Formula & Symmetry & Case & Functional & Remark & Result \\
\hline
ordered In₀.₈Al₀.₂P₀.₈Sb₀.₂ & R3m, #160 & uniaxial [0001] strain of -0.5% & mBEEF & - & calculated band gap 0.00 eV \\
ordered In₀.₄Al₀.₆P₀.₂As₀.₈ & Imm2, #44 & (001) in-plane biaxial strain of +2% & MACE-MPA-0+D3(BJ) (machine-learned potential) & - & volume 24.6 Å³/atom \\
Ba₃MgTa₂Se₉ & P3̄m1, #164 & - & TASK & - & hole mass (harmonic mean over directions) 0.531 m_e \\
TaNb11 & Immm & -1% biaxial strain in the (010) plane & DFT (PBEsol) & - & density of states within about 0.4 eV of the Fermi level 1.386 states/eV per atom; energy relative to the unstrained cell 1.857 meV/atom; mean in-plane stress, positive in tension -1.590 GPa \\
Ta₄B₃P & R3̄m, #166 & - & optPBE-vdW & - & volume 13.4 Å³/atom \\
GeSi7 & Cm & +0.8% biaxial strain in the (010) plane & r2SCAN meta-GGA & - & lattice constant a 12.92 Å; lattice constant b 3.852 Å; lattice constant c 6.744 Å; density 2.706 g/cm³; mean distance to the nearest neighbour 2.367 Å; shortest distance from Ge to its first shell of neighbours 2.392 Å \\
Cu₂HgSnSe₂S₂ & Fmm2, #42 & (001) in-plane biaxial strain of +1.6% & SevenNet-0 (machine-learned potential) & - & energy relative to the unstrained cell 1.842 meV/atom; mean in-plane stress, positive in tension 0.762 GPa \\
L21 TiCo₂Al & - & uniaxial [001] strain of +1% & SevenNet-0 (machine-learned potential) & - & volume 12.4 Å³/atom \\
SrNiBr₆ & R3̄, #148 & - & SCAN+rVV10 & - & mean electron mass 1.58 m_e \\
IrSe2 & P42/mnm & - & TM & - & energy of formation -0.02 eV/atom \\
LaScCu₂O₄ & P3̄m1, #164 & - & DFT (PBEsol) & without LO-TO splitting & top optical phonon 718 cm-1 \\
Sc4P3S & Cmmm & - & DFT (PBEsol) & - & energy of formation -1.73 eV/atom \\